Calculated properties

With transition-state theory on optB88-vdW//r²SCAN+rVV10, we obtain for the reaction [C4H9O3P]H* + MoCl5 → [C4H9O3P]MoCl4* + HCl at a full inhibitor layer of butylphosphonic acid (bound by BuPO3H2 → PC4H10O3* + ½ H2; 5.4 per nm²) on clean (111) surface of copper (1.48 nm² cell, gas at 10 Pa) (remark: not checked against measurements; from a constrained structure, not a true saddle; the adsorbed precursor is ionized, so this holds only at about one per cell; with estimated vibrations) an Arrhenius activation energy at 400 °C, relative to the adsorbed state of 3.74 eV and a log10 of the surface reaction rate constant relative to the adsorbed state, k in s⁻¹, T = 400 °C of -15.2.
Calculations on the reaction BuSH → SBu* + H* (by S-H scission, opening one of the surface's Si-O bonds; BuSH = butanethiol) on amorphous SiO₂ surface with a Si-CH₃ density of 4.1 nm⁻² (1.45 nm² cell, gas at 10 Pa) with transition-state theory on optB88-vdW//r²SCAN+rVV10 (remark: r2SCAN+rVV10 missed its lab check on sticking probabilities; may include the release of crowding strain; one patch of a glass that a learned potential made; the slab may have a lower form) yield an Arrhenius activation energy at 250 °C, relative to the adsorbed state of 1.22 eV, a log10 of the surface reaction rate constant relative to the adsorbed state, k in s⁻¹, T = 250 °C of -0.1, a log10 of the reverse rate constant in s⁻¹ at 250 °C of 7.1 and a log10 of the one-way (forward) rate per site in s⁻¹ at 250 °C, with no reverse reaction of -5.9.
With transition-state theory on ωB97M-V//r²SCAN+rVV10, we obtain for the reaction O-H* + MoO2Cl2 → O-MoO2Cl* + HCl at a full inhibitor layer of isopropanol (bound by iPrOH + OH* → C3H7O* + H2O; 3.6 per nm²) on amorphous Al2O3 with 7.2 OH per nm² (1.11 nm² cell, gas at 10 Pa) (remark: not checked against measurements; one patch of a glass that a learned potential made; the slab has a lower form; with estimated vibrations) an Arrhenius activation energy at 400 °C, relative to the adsorbed state of 0.70 eV, a log10 of the surface reaction rate constant relative to the adsorbed state, k in s⁻¹, T = 400 °C of 8.0, a log10 of the reverse rate constant in s⁻¹ at 400 °C of 11.3 and a log10 of the fraction of impinging molecules that react at 400 °C of -5.6.
With transition-state theory on optB88-vdW//r²SCAN+rVV10, we obtain for the reaction O-H* + Hf(NMe2)4 → O-Hf(NMe2)3* + HNMe2 (Hf(NMe2)4 = tetrakis(dimethylamido)hafnium) at a full inhibitor layer of trimethoxy(propyl)silane (bound by Si(nPr)(OMe)3 + H* → SiC5H13O2* + CH4O; 2.5 per nm²) on a-HfO₂ (6.7 OH/nm²) (1.19 nm² cell, gas at 10 Pa) (remark: not checked against measurements; an unconfirmed saddle; one patch of a glass that a learned potential made; with estimated vibrations) an Arrhenius activation energy at 250 °C, relative to the adsorbed state of 2.58 eV, a log10 of the surface reaction rate constant relative to the adsorbed state, k in s⁻¹, T = 250 °C of -15.0, a log10 of the reverse rate constant in s⁻¹ at 250 °C of 4.5 and a log10 of the fraction of impinging molecules that react at 250 °C of -26.4.